With r2SCAN on HSE06 geometries, we obtain for the Cl_O–V_O center in monoclinic ZrO₂ (charge -2, spin 1/2, on the O site with 4 Zr at a mean 2.21 Å and the O site with 3 Zr at a mean 2.09 Å, about C1 symmetry, nucleus: Zr with 6 O at 2.06 to 2.26 Å, 3.47 Å from the atom with the most spin) (remark: hardly checked against measurements for such a metal; the orbital term is left out, and may be large; the isotropic part lacks core polarization; in a test radical the isotropic part was over 25% off the all-electron value) an axial ⁹¹Zr hyperfine coupling b (A∥ = a + 2b) of -4.35 MHz.
Calculations on the gas-phase reaction Sc(NH2)3 → Sc(NH2)2 + NH2 with a collision-limit estimate on r2SCAN-D4//PBE0-D3(BJ) (remark: not checked against measurements) yield a log10 of an upper bound on the high-pressure rate constant in s⁻¹ (200 °C) of -26.8, a log10 of an upper bound on the high-pressure rate constant in s⁻¹ (300 °C) of -18.9 and a log10 of an upper bound on the high-pressure rate constant in s⁻¹ (400 °C) of -13.4.